reaction Ir(C2H4)2(Cp)* → Ir(C2H4)2* + (Cp)* on Ir(111) precovered with 5.6 CO per nm², 1.61 nm² cell | RPBE//rev-vdW-DF2 (remark: DFT didn't follow the whole path; the reactant is unbound in this method, so this means little) | transition-state energy relative to the adsorbed reactant: 1.36 eV
elementary step SiHCl3* → SiCl3* + H* on NiSi(111) (Ni/Si termination, PF3 precoverage 2.6 nm⁻²), 1.16 nm² cell | optB88-vdW//rev-vdW-DF2 (remark: the same calculation in rev-vdW-DF2 missed its lab check on clean surfaces' barriers) | transition-state energy relative to the adsorbed reactant: 0.85 eV | E_TS − E(gas-phase reactant): 0.35 eV | ΔE_a,app (covered − clean), with gas-phase reference states: 0.48 eV